Simulation summary

BaAsTeO6 (P312) | r2SCAN meta-GGA | Te local moment: 0.10 μB | O local moment: 0.08 μB
PbTiS2 (R-3m) | r2SCAN meta-GGA | Ti local moment: 0.35 μB
VRuB (P-62m) | r2SCAN meta-GGA | V local moment: 0.42 μB | Ru local moment: 0.06 μB
LiCdWF8 (I-4) | r2SCAN+U | W local moment: 0.50 μB